Simulation summary

NbTa2C2 in No. 166 | DFT-LDA | mean density of states in a window of roughly ±0.2 eV centred on EF 0.321 states/eV per atom
MgTiTa in No. 129 | DFT (PBEsol) | mean density of states in a window of roughly ±0.2 eV centred on EF 0.938 states/eV per atom | Hill-averaged shear modulus GH 46.32 GPa | VRH Young's modulus 117.2 GPa | elastic tensor component C11 152.5 GPa | elastic tensor component C12 60.56 GPa | elastic tensor component C13 65.66 GPa
BiTe in No. 225, same cell size and shape as InTe | DFT (PBEsol) | mean density of states in a window of roughly ±0.2 eV centred on EF 0.675 states/eV per atom | average Fermi velocity 13.48 10⁵ m/s
Ba4MgSn in P4/mmm | HSE06 hybrid DFT | mean density of states in a window of roughly ±0.2 eV centred on EF 0.573 states/eV per atom
BaZn in No. 221 | DFT (PBEsol) | mean density of states in a window of roughly ±0.2 eV centred on EF 0.746 states/eV per atom | average Fermi velocity 6.285 10⁵ m/s
Ti4PdInC2 in P-6m2 | DFT-LDA | mean density of states in a window of roughly ±0.2 eV centred on EF 0.675 states/eV per atom
ZrTiCSe in No. 160 | HSE06 hybrid DFT | mean density of states in a window of roughly ±0.2 eV centred on EF 0.133 states/eV per atom
TiNbGe in No. 59 | optB88-vdW | mean density of states in a window of roughly ±0.2 eV centred on EF 0.697 states/eV per atom
Mg2Sc2Cu4B in No. 139 | DFT (PBEsol) | mean density of states in a window of roughly ±0.2 eV centred on EF 0.549 states/eV per atom
ZrNbSiC in P63mc | HSE06 hybrid DFT | mean density of states in a window of roughly ±0.2 eV centred on EF 0.421 states/eV per atom
ZrNbP2 in No. 160 | r2SCAN meta-GGA | mean density of states in a window of roughly ±0.2 eV centred on EF 0.566 states/eV per atom | average Fermi velocity 4.137 10⁵ m/s | ħω_p (directional average) 4.055 eV | free-carrier plasma energy in the ab plane 3.879 eV | ωp ∥ c 4.386 eV | (ρλ)_avg over directions 13.07 10⁻¹⁶ Ω m²
VNi5 in No. 12, +1.5% strain applied along the [001] axis | DFT-LDA | mean density of states in a window of roughly ±0.2 eV centred on EF 1.028 states/eV per atom
VAu in P4/mmm, on the lattice of VPt | HSE06 hybrid DFT | mean density of states in a window of roughly ±0.2 eV centred on EF 0.598 states/eV per atom | average Fermi velocity 4.763 10⁵ m/s
CuAg3 in No. 221 | DFT (PBEsol) | mean density of states in a window of roughly ±0.2 eV centred on EF 0.266 states/eV per atom | Hill-averaged shear modulus GH 39.12 GPa | VRH Young's modulus 106.5 GPa | elastic tensor component C11 156.0 GPa | elastic tensor component C12 114.4 GPa | elastic tensor component C44 59.62 GPa
In3Sn in No. 221 | DFT (PBEsol) (remark: doubtful) | mean density of states in a window of roughly ±0.2 eV centred on EF 0.434 states/eV per atom
Nb5Ti in No. 12 | HSE06 hybrid DFT | mean density of states in a window of roughly ±0.2 eV centred on EF 1.127 states/eV per atom
CuPdIn in No. 12, same cell size and shape as PtPdIn | DFT (PBEsol) | mean density of states in a window of roughly ±0.2 eV centred on EF 0.399 states/eV per atom | ħω_p (directional average) 7.199 eV | (ρλ)_avg over directions 8.848 10⁻¹⁶ Ω m²
Mo5IrAl2 in No. 115 | vdW-DF2 | mean density of states in a window of roughly ±0.2 eV centred on EF 0.660 states/eV per atom
Mo5Ru3 in Cmmm | r2SCAN meta-GGA | mean density of states in a window of roughly ±0.2 eV centred on EF 0.987 states/eV per atom
BaZrCu in No. 129 | mBEEF | mean density of states in a window of roughly ±0.2 eV centred on EF 1.154 states/eV per atom
RuCu8 in I4/mmm | HLE17 | mean density of states in a window of roughly ±0.2 eV centred on EF 0.531 states/eV per atom
HfRePtSe6 in No. 156 | WC | mean density of states in a window of roughly ±0.2 eV centred on EF 0.377 states/eV per atom | near-EF spin polarization 58.18 % | largest local spin magnetic moment μ_spin 0.743 μ_B
ordered Zn0.75Cd0.25 in No. 221 | r2SCAN+rVV10+SOC | mean density of states in a window of roughly ±0.2 eV centred on EF 0.303 states/eV per atom
BaNi3 in No. 166, -1% strain applied along the [0001] axis | r2SCAN meta-GGA | mean density of states in a window of roughly ±0.2 eV centred on EF 0.803 states/eV per atom | average Fermi velocity 3.180 10⁵ m/s | strain energy 0.759 meV/atom | stress along the uniaxial loading direction (positive for tension) -1.284 GPa